We ran r2SCAN meta-GGA on a (101)-oriented GaFe₅Mn₂N₈ surface (No. 35) and found that its surface energy per unit area is 1.44 J/m^2.